Calculated properties

At the PET-OMat-S (machine-learned potential) level, WSO<sub>6</sub> (space group P4mm) shows an atomic volume of 12 A^3/atom.